{"formula": "ScMnBr5", "sg": "C2/c", "xc": "r2SCAN meta-GGA", "remark": "doubtful", "mean electron mass [electron masses]": 2.23}
{"formula": "TlSe-type In0.5Ga0.5Te", "sg": "I4/mcm", "case": "-3% biaxial (100) strain at constant perpendicular cell length", "xc": "MACE-MPA-0 (machine-learned potential)", "energy relative to the unstrained cell [meV/atom]": 12.78, "mean in-plane stress, positive in tension [GPa]": -2.339}
{"formula": "half-Heusler TiPtSn", "xc": "r2SCAN meta-GGA", "energy of formation [eV per atom]": -0.9}
{"formula": "InNi8CuSn2", "sg": "P3m1", "case": "at the lattice parameters of PdNi8CuSn2", "xc": "r2SCAN meta-GGA", "density of states within about 0.4 eV of the Fermi level [states/eV per atom]": 0.761}
{"formula": "KTlBa2Br6", "sg": "R3", "xc": "GGA-PBEsol", "volume [Å³ per atom]": 41}
{"formula": "NaCrS2", "sg": "P-3m1", "xc": "GGA-PBEsol", "density [g/cm³]": 3.302, "mean distance to the nearest neighbour [Å]": 2.509, "lattice constant a [Å]": 3.520, "lattice constant c [Å]": 6.520, "mean distance from the S site to its 3 nearest neighbours [Å]": 2.399, "measured": "NaCrS2 (caswellsilverite, R-3m): density = 3.3 g/cm³ (calculated from cell, X-ray)"}
{"formula": "Fr2AsOF5", "sg": "I4mm", "case": "-2.4% uniaxial strain parallel to [110]", "xc": "r2SCAN meta-GGA", "remark": "doubtful", "hole mass (harmonic mean over directions) [m_e]": 2.729}
{"formula": "Ta2GaSi", "sg": "P63/mmc", "xc": "vdW-DF-C09", "energy of formation [eV per atom]": 0.0}
{"formula": "PtCu3", "sg": "Pmm2", "case": "-3% uniaxial strain parallel to [010]", "xc": "TASK", "reflectance at 589 nm [%]": 62.55, "refractive index at 589 nm": 2.491, "extinction coefficient at 589 nm": 3.797, "refractive index at 193 nm": 1.394, "extinction coefficient at 193 nm": 1.738}
{"formula": "PdPbI6", "sg": "R-3m", "xc": "GGA-PBEsol", "volume [Å³ per atom]": 40}
{"formula": "Au2CdGeSe3Te", "sg": "Cm", "xc": "HSE06 hybrid DFT", "remark": "doubtful: it includes the strain energy of another functional's geometry", "energy of formation [eV per atom]": -0.2}
{"formula": "stannite CuMn2InSe4", "case": "+1% uniaxial strain parallel to [110]", "xc": "HSE06 hybrid DFT", "calculated band gap [eV]": 1.9}